formula & symmetry & method & E_form [eV/atom] \\
\hline
KTh2P3 & #164 & r2SCAN meta-GGA & -1.37 \\
AuSiBi & #198 & r2SCAN meta-GGA & 0.14 \\